Compound; Space group; Method; Reflectance (450 nm) [%]; Reflectance (550 nm) [%]; Reflectance (633 nm) [%]; Reflectance (650 nm) [%]
V3Fe4Zn; R-3m; r²SCAN; 55; 49; 50; 51
Pd12Zn3As; P4/mmm, #123; r²SCAN; 62; 62; 65; 65
Ir2PdZn8; Immm, #71; r²SCAN; 51; 58; 59; 59
antimony arsenide (SbAs); R-3m, #166; r2SCAN+rVV10; 66; 60; 60; 60
MgHf2Zr3; P4/mmm; r²SCAN; 56; 58; 59; 59
Ba8Pd3Au2; Cmmm, #65; r²SCAN; 28; 39; 43; 45
Ba2Au6GaAl; C2/m; r²SCAN; 55; 54; 59; 60
Co3IrTe8; C2/m, #12; r2SCAN+rVV10; 51; 53; 51; 50
Hf4RhZn3; P4/mmm, #123; r²SCAN; 52; 56; 57; 57
Nb6NiAl2; P-62m, #189; r²SCAN; 54; 57; 59; 59
PdRhSe4; P2/m, #10; r2SCAN+rVV10; 54; 58; 58; 57
Cu2TaS4; P-42m, #111; r2SCAN+rVV10; 26; 18; 18; 19
Ca2RuRh3Si4; P-4m2, #115; r²SCAN; 44; 49; 48; 48
NiRhIn2; P4/mmm, #123; r²SCAN; 38; 44; 47; 48
SrAu5In; I-4m2, #119; r²SCAN; 58; 69; 68; 67
Ni2Be4Si; P63mc, #186; r²SCAN; 51; 56; 57; 57
K2YHfS4; P2/m; r²SCAN; 17; 14; 11; 10
Mg6Rh5Ag; Cmmm, #65; r²SCAN; 53; 59; 62; 62
Ba6ON2F3; C2/m, #12; r²SCAN; 15; 12; 10; 9
Y2FeB; R3m; r2SCAN+rVV10; 55; 59; 54; 54
U2Ni21B6; Fm-3m, #225; r²SCAN; 56; 58; 58; 60
W5RuIr6; Immm, #71; r²SCAN; 60; 60; 61; 60
Mg3Au4Al4; Immm; r²SCAN; 65; 71; 73; 73
CaLaMg2Ni; P4/mmm, #123; r²SCAN; 50; 50; 49; 49
NiPtCuGa; Pmmm, #47; r²SCAN; 58; 61; 64; 64
Y2InSn2; P4/mbm, #127; r²SCAN; 58; 51; 52; 54
Ca3Pd2Au7; R-3m, #166; r²SCAN; 56; 54; 58; 60
CaAu2Ge2; I4/mmm; r²SCAN; 53; 45; 40; 40
CoIrSi; P4/nmm, #129; r²SCAN; 50; 53; 56; 56
Y3Au2Zn2Si4; Immm; r²SCAN; 46; 47; 49; 49
Mg2AgSn; P4/mmm, #123; r²SCAN; 70; 67; 61; 62
Ca2InGa; P4/mmm; r²SCAN; 55; 61; 72; 72